Formula; Symmetry; Method; Remark; Maximum magnetic moment on an individual atom [μ_B]; μ_0M_s [T]; Modulus of the electron spin polarization P(EF) [%]; Energetic preference for ferromagnetism over the lowest-lying alternative ordering [meV per magnetic atom]
TbCoSi; P4/nmm; r2SCAN; 4f moments left out; 0.91; 0.00; 0.00; -15